crystal, space group, method, distance between the nearest titanium and sulfur atoms [Å], distance between the nearest plutonium and sulfur atoms [Å], distance between the nearest thallium and sulfur atoms [Å]
monoclinic Tl2Pu2TiS6, C2/m, r2SCAN+rVV10, 2.48, 2.75, 3.11